Tungsten-site niobium (Nb_W) in tetragonal BaWO4 was studied in DFT-HSE06, where its (2+/+) CTL above the VBM equals 0.78 eV, its (2+/+) CTL below the CBM equals 5.53 eV, its (+/-) CTL above the VBM equals 1.61 eV and its (+/-) CTL below the CBM equals 4.71 eV. Manganese dissolved at low concentration in CaIrZn3 (P4/nmm) was studied in DFT-r2SCAN (remark: it replaces Zn), where its solution energy at the solubility limit equals 0.58 eV, its misfit volume ΔV equals 1.3 Å³ per solute atom and its impurity moment μ_imp equals 4.0 Bohr magnetons. Lead-site bismuth (Bi_Pb) in pre-perovskite PbTiO3 was studied in r²SCAN with HSE06 band edges (remark: further charges may be stable), where its zero-phonon line energy E_ZPL for capture of a hole by the defect with charge 0 equals 3.34 eV, its E_rel (h⁺ capture at q = 0) equals 0.70 eV, its mean phonon energy ħω for hole capture at q = 0 equals 75 meV, its lower bound on the Huang–Rhys factor S for hole capture in charge state 0 equals 9.4, its crossing-point barrier for nonradiative multiphonon hole capture by the center in charge state 0 equals 2.47 eV and its luminescence band maximum for radiative capture of a hole by the defect with charge 0 equals 2.63 eV. The (001) surface of Li2TiF6 (P42/mnm) (ending in LiF2 over TiF2) was studied in DFT-r2SCAN, where its computed electronic band gap of the surface equals 5.11 eV.